According to PBEsol, PdNi3Si4 in Pm (ε_[001] = +3.6%, uniaxial) has a DOS near EF (about ±0.2 eV) of 0.316 states/eV per atom, a strain energy of 6.334 meV atom⁻¹ and a uniaxial stress σ (positive in tension) of 4.652 GPa.
According to r²SCAN, KTlIn2C2 in P-6m2 has a DOS near EF (about ±0.2 eV) of 0.191 states/eV per atom.
According to PBEsol, CrN in P6_3/mmc has a DOS near EF (about ±0.2 eV) of 0.709 states/eV per atom.
At the PBE level, Sr2RuNbO6 in P4/mmm (ε_[110] = -1%, uniaxial) shows a DOS near EF (about ±0.2 eV) of 0.244 states/eV per atom, a maximum spin magnetic moment on a single atom of 0.877 μB, a strain energy of 0.891 meV atom⁻¹ and a uniaxial stress σ (positive in tension) of -2.010 GPa.